LaN$_{2}$OTa (Pmc2$_{1}$, no. 26) by HSE06 -> lattice constant a 4.071 Å, lattice constant b 5.667 Å, lattice constant c 5.742 Å, density 9.124 g/cm³, mean distance to the nearest neighbour 2.068 Å, shortest distance between two atoms 1.914 Å
AgC$_{2}$N$_{2}$Na (R$\bar{3}$m, no. 166) by r2SCAN -> lattice constant a 3.620 Å, lattice constant c 27.31 Å
BaBi$_{2}$Mn$_{2}$ (I4/mmm, no. 139), bismuth-site selenium, 1 out of 10 by r2SCAN (remark: not the ground state) -> lattice constant a 4.558 Å, lattice constant c 14.44 Å, mean distance from the doped site to its 4 nearest neighbours 2.700 Å, change in volume per atom -1.870 %
AtBr$_{3}$Tl$_{4}$ (Cmmm, no. 65) by r2SCAN -> lattice constant a 9.603 Å, lattice constant b 13.63 Å, lattice constant c 4.830 Å